Relaxed structures from a DFT study of the gas-phase reaction Ru(cyclo[CHCHCHCHN])(EtCp) + SiH(OSiH3)3 → RuH(cyclo[CHCHCHCHN]) + Si(OSiH3)3(cyclo[C(CH2CH3)CHCHCHCH]); second reactant: a molecular model of a hydride, surface modeled: silica

They can include metastable forms and fragments. Learned potentials proposed many of the starting structures.

The reactants' complex (11 C, 23 H, 1 N, 3 O, 1 Ru and 4 Si atoms, singlet), relaxed in ωB97X-D3(BJ):
43
pbc="F F F"
Ru 1.783 0.092 -0.679
C 0.895 3.731 -1.159
H 0.62 2.969 -1.904
H 1.886 4.126 -1.432
H 0.177 4.562 -1.232
C 0.897 3.134 0.247
H 1.181 3.912 0.978
H -0.121 2.813 0.521
C 1.825 1.962 0.419
C 1.636 0.873 1.332
H 0.764 0.732 1.968
C 2.766 -0.002 1.247
H 2.914 -0.916 1.819
C 3.663 0.541 0.273
H 4.619 0.114 -0.028
C 3.084 1.748 -0.237
H 3.53 2.393 -0.992
C 1.386 -0.067 -2.824
H 1.732 0.637 -3.579
C 2.041 -1.256 -2.385
H 2.993 -1.653 -2.733
C 1.18 -1.841 -1.412
H 1.307 -2.775 -0.87
N 0.044 -1.077 -1.239
C 0.165 0 -2.094
H -0.633 0.736 -2.172
Si -0.435 -2.275 2.318
H 0.135 -2.01 3.664
H 0.667 -2.667 1.408
H -1.416 -3.387 2.407
O -1.169 -0.906 1.813
Si -2.215 -0.267 0.746
H -1.591 0.836 0.009
O -3.456 0.385 1.583
Si -4.808 -0.262 2.253
H -4.513 -1.604 2.824
H -5.267 0.642 3.336
H -5.882 -0.394 1.236
O -2.858 -1.412 -0.211
Si -2.443 -2.724 -1.105
H -1.327 -3.481 -0.485
H -2.115 -2.358 -2.503
H -3.64 -3.606 -1.122

The reactants' complex (11 C, 23 H, 1 N, 3 O, 1 Ru and 4 Si atoms, singlet), relaxed in ωB97X-D3(BJ):
43
pbc="F F F"
Ru 1.535 -0.407 -0.077
C 0.181 3.348 -0.19
H -0.047 2.647 -1.006
H 1.049 3.96 -0.484
H -0.677 4.029 -0.077
C 0.439 2.592 1.111
H 0.742 3.302 1.901
H -0.481 2.112 1.472
C 1.521 1.551 1.008
C 1.744 0.456 1.914
H 1.081 0.185 2.732
C 2.962 -0.202 1.564
H 3.406 -1.053 2.076
C 3.494 0.481 0.424
H 4.406 0.213 -0.111
C 2.616 1.55 0.09
H 2.745 2.244 -0.74
C 2.023 -0.7 -2.102
H 2.762 0.026 -2.438
C 2.235 -1.991 -1.523
H 3.2 -2.473 -1.361
C 0.974 -2.709 -1.774
H 0.797 -3.776 -1.604
N 0.032 -1.923 -2.176
C 0.603 -0.605 -2.165
H 0.028 0.217 -2.588
Si -3.036 1.341 -0.446
H -3.173 2.321 -1.553
H -3.156 2.062 0.851
H -4.124 0.334 -0.536
O -1.564 0.64 -0.574
Si -0.804 -0.573 0.253
H 0.685 -1.663 0.48
O -1.134 -0.27 1.85
Si -2.341 -0.916 2.761
H -2.098 -2.352 3.044
H -2.355 -0.169 4.047
H -3.661 -0.758 2.099
O -1.699 -1.919 -0.016
Si -2.491 -2.612 -1.283
H -3.809 -3.022 -0.713
H -1.835 -3.854 -1.756
H -2.775 -1.666 -2.387
